Crystal, Symmetry, System, Theory, Remark, Result
Ag₃Sb, #59, r2SCAN-optimized geometry with lattice parameters a < c < b, PBEsol + Boltzmann transport with a constant mean free path, the same calculation in r2SCAN missed its lab check, Hall carrier concentration nH at 295 K (from the magnitude of the mean RH) 2.87 ×10²² cm⁻³; Hall mobility μH at 295 K per nanometer of mean free path 0.968 cm2/V·s
Li₇Ge₂, #65, "structure optimized with r2SCAN, axes chosen so that b > a > c", r2SCAN + Boltzmann transport with a constant mean free path, this method missed its lab check; so anisotropic that a polycrystal's value can lie far from the mean, Hall carrier concentration nH at 295 K (from the magnitude of the mean RH) 2.23 ×10²² cm⁻³; Hall mobility μH at 295 K per nanometer of mean free path 0.567 cm2/V·s
In₃S₄, #227, r2SCAN-relaxed structure, PBEsol + Boltzmann transport with a constant mean free path, the same calculation in r2SCAN missed its lab check, Hall carrier concentration nH at 295 K (from the magnitude of the mean RH) 0.708 ×10²² cm⁻³; Hall mobility μH at 295 K per nanometer of mean free path 3.73 cm2/V·s
Nb2SnC MAX phase, P63/mmc, r2SCAN structure, r2SCAN + Boltzmann transport with a constant mean free path, this method missed its lab check, Hall carrier concentration nH at 295 K (from the magnitude of the mean RH) 3.07 ×10²² cm⁻³; Hall mobility μH at 295 K per nanometer of mean free path 1.76 cm2/V·s
CdPd₂Ca₂, #71, "r²SCAN geometry, a < b < c setting", PBEsol + Boltzmann transport with a constant mean free path, the same calculation in r2SCAN missed its lab check, Hall carrier concentration nH at 295 K (from the magnitude of the mean RH) 31.0 ×10²² cm⁻³; Hall mobility μH at 295 K per nanometer of mean free path 0.142 cm2/V·s
InPd₅As, #123, r2SCAN-relaxed structure, LAK + Boltzmann transport with a constant mean free path, the same calculation in r2SCAN missed its lab check, Hall carrier concentration nH at 295 K (from the magnitude of the mean RH) 4.81 ×10²² cm⁻³; Hall mobility μH at 295 K per nanometer of mean free path 0.416 cm2/V·s
Os₂LaSi₂, #139, r2SCAN-relaxed structure, PBEsol + Boltzmann transport with a constant mean free path, the same calculation in r2SCAN missed its lab check; so anisotropic that a polycrystal's value can lie far from the mean, Hall carrier concentration nH at 295 K (from the magnitude of the mean RH) 1.94 ×10²² cm⁻³; Hall mobility μH at 295 K per nanometer of mean free path 2.11 cm2/V·s
GaPtHf, #190, r2SCAN-relaxed structure, r2SCAN + Boltzmann transport with a constant mean free path, this method missed its lab check; so anisotropic that a polycrystal's value can lie far from the mean, Hall carrier concentration nH at 295 K (from the magnitude of the mean RH) 1.05 ×10²² cm⁻³; Hall mobility μH at 295 K per nanometer of mean free path 1.51 cm2/V·s
Ag₂LaSi₂, #139, r2SCAN-relaxed structure, r2SCAN + SOC + Boltzmann transport with a constant mean free path, the same calculation in r2SCAN missed its lab check, Hall carrier concentration nH at 295 K (from the magnitude of the mean RH) 1.57 ×10²² cm⁻³; Hall mobility μH at 295 K per nanometer of mean free path 1.93 cm2/V·s
Pd₂CaAs₂, #139, r2SCAN-relaxed structure, r2SCAN + Boltzmann transport with a constant mean free path, "this method missed its lab check; the bands' parts of the mean Hall coefficient nearly cancel, so unequal scattering could change even its sign", Hall carrier concentration nH at 295 K (from the magnitude of the mean RH) 15.1 ×10²² cm⁻³; Hall mobility μH at 295 K per nanometer of mean free path 0.289 cm2/V·s
Sc2Au2Sn, P4/mbm, r2SCAN structure, HSE06 + Boltzmann transport with a constant mean free path, the same calculation in r2SCAN missed its lab check; so anisotropic that a polycrystal's value can lie far from the mean, Hall carrier concentration nH at 295 K (from the magnitude of the mean RH) 2.73 ×10²² cm⁻³; Hall mobility μH at 295 K per nanometer of mean free path 1.20 cm2/V·s
CaBe2Ge2-type Pt₂SrAs₂, -, r2SCAN-relaxed structure, PBEsol + Boltzmann transport with a constant mean free path, the same calculation in r2SCAN missed its lab check; so anisotropic that a polycrystal's value can lie far from the mean, Hall carrier concentration nH at 295 K (from the magnitude of the mean RH) 2.41 ×10²² cm⁻³; Hall mobility μH at 295 K per nanometer of mean free path 1.61 cm2/V·s
Tl₂Sr, #194, r2SCAN-relaxed structure, r2SCAN + Boltzmann transport with a constant mean free path, this method missed its lab check, Hall carrier concentration nH at 295 K (from the magnitude of the mean RH) 0.230 ×10²² cm⁻³; Hall mobility μH at 295 K per nanometer of mean free path 5.88 cm2/V·s
C15 Bi₂Rb, -, r2SCAN-relaxed structure, r2SCAN + SOC + Boltzmann transport with a constant mean free path, "the same calculation in r2SCAN missed its lab check; without dispersion, so weakly bound layers or chains may lie too far apart", Hall carrier concentration nH at 295 K (from the magnitude of the mean RH) 1.93 ×10²² cm⁻³; Hall mobility μH at 295 K per nanometer of mean free path 1.50 cm2/V·s
Heusler GaCu₂Sc, #225, r2SCAN-relaxed structure, LAK + Boltzmann transport with a constant mean free path, the same calculation in r2SCAN missed its lab check, Hall carrier concentration nH at 295 K (from the magnitude of the mean RH) 2.30 ×10²² cm⁻³; Hall mobility μH at 295 K per nanometer of mean free path 1.98 cm2/V·s
Pt₅P₂, #15, "r²SCAN geometry, b < c < a setting", PBEsol + Boltzmann transport with a constant mean free path, the same calculation in r2SCAN missed its lab check, Hall carrier concentration nH at 295 K (from the magnitude of the mean RH) 10.5 ×10²² cm⁻³; Hall mobility μH at 295 K per nanometer of mean free path 0.335 cm2/V·s
Co₂HfSi₂, #139, r2SCAN-relaxed structure, LAK + Boltzmann transport with a constant mean free path, the same calculation in r2SCAN missed its lab check, Hall carrier concentration nH at 295 K (from the magnitude of the mean RH) 29.9 ×10²² cm⁻³; Hall mobility μH at 295 K per nanometer of mean free path 0.157 cm2/V·s
Al₂Mo₃C, #213, r2SCAN-relaxed structure, PBEsol + Boltzmann transport with a constant mean free path, the same calculation in r2SCAN missed its lab check, Hall carrier concentration nH at 295 K (from the magnitude of the mean RH) 0.867 ×10²² cm⁻³; Hall mobility μH at 295 K per nanometer of mean free path 3.07 cm2/V·s
B2 IrLu, -, r2SCAN-relaxed structure, r2SCAN + SOC + Boltzmann transport with a constant mean free path, the same calculation in r2SCAN missed its lab check; the mean Hall coefficient's sign depends on the scattering that is assumed, Hall carrier concentration nH at 295 K (from the magnitude of the mean RH) 1.90 ×10²² cm⁻³; Hall mobility μH at 295 K per nanometer of mean free path 1.14 cm2/V·s
IrTiGe, #62, "structure optimized with r2SCAN, axes chosen so that c > a > b", r2SCAN + Boltzmann transport with a constant mean free path, "this method missed its lab check; the bands' parts of the mean Hall coefficient nearly cancel, so unequal scattering could change even its sign", Hall carrier concentration nH at 295 K (from the magnitude of the mean RH) 12.4 ×10²² cm⁻³; Hall mobility μH at 295 K per nanometer of mean free path 0.296 cm2/V·s
BaSn3, P63/mmc, r2SCAN structure, LAK + Boltzmann transport with a constant mean free path, the same calculation in r2SCAN missed its lab check; so anisotropic that a polycrystal's value can lie far from the mean, Hall carrier concentration nH at 295 K (from the magnitude of the mean RH) 1.19 ×10²² cm⁻³
PtCaAs, #109, r2SCAN-relaxed structure, HSE06 + Boltzmann transport with a constant mean free path, the same calculation in r2SCAN missed its lab check; so anisotropic that a polycrystal's value can lie far from the mean, Hall carrier concentration nH at 295 K (from the magnitude of the mean RH) 1.54 ×10²² cm⁻³; Hall mobility μH at 295 K per nanometer of mean free path 1.69 cm2/V·s
CrB₄, #71, "r²SCAN geometry, a < b < c setting", r2SCAN + Boltzmann transport with a constant mean free path, "this method missed its lab check; the lattice has imaginary phonons at 295 K in one or more functionals; the bands' parts of the mean Hall coefficient nearly cancel, so unequal scattering could change even its sign; so anisotropic that a polycrystal's value can lie far from the mean", Hall carrier concentration nH at 295 K (from the magnitude of the mean RH) 1.03 ×10²² cm⁻³; Hall mobility μH at 295 K per nanometer of mean free path 1.61 cm2/V·s
ReZrSi, #189, r2SCAN-relaxed structure, PBEsol + Boltzmann transport with a constant mean free path, the same calculation in r2SCAN missed its lab check; so anisotropic that a polycrystal's value can lie far from the mean, Hall carrier concentration nH at 295 K (from the magnitude of the mean RH) 0.389 ×10²² cm⁻³; Hall mobility μH at 295 K per nanometer of mean free path 4.37 cm2/V·s